BiSb₃Se₂Te₄ in Pm; rev-vdW-DF2; energy of mixing from Sb2SeTe2 and Bi2SeTe2 in the R-3m structure: 1.827 meV/atom